First-principles data

Within DFT (r2SCAN), Sr2PdTiO6 (C2/m) is found to have a volume per atom of 12 Å3/atom. Within r²SCAN+rVV10, Tl2PoI6 (Fm-3m) is found to have a volume per atom of 42 Å3/atom. monoclinic Ag4 Br4 Cl1 I1 (Cm) was studied in DFT (r2SCAN), where its mass per unit volume equals 5.65 g/cm3, its formation energy ΔEcp relative to the most competing phases equals 36 meV/atom and its cohesive energy per atom equals 2.32 eV atom⁻¹. tetragonal barium zinc fluoride (I4_1/a) was studied in hybrid DFT (HSE06), where its computed lowest direct bandgap equals 7.54 eV. trigonal Hg2 N1 O1 Ti4 (P-3m1) was studied in DFT-PBEsol, where its room-temperature resistivity equals 24 uOhm cm. trigonal Cl6 Hf1 Pb1 (P-31c) was studied in DFT (r2SCAN), where its ion-clamped dielectric constant equals 3.86. Within DFT (r2SCAN), tetragonal Ba2 O6 Pa1 Sc1 (I4/m) is found to have a mass per unit volume of 6.88 g/cm3, a formation energy ΔEcp relative to the most competing phases of -63 meV/atom and a cohesive energy per atom of 6.80 eV atom⁻¹. tetragonal titanium tetrafluoride (I4/mmm) was studied in DFT (r2SCAN), where its volume per atom equals 12 Å3/atom.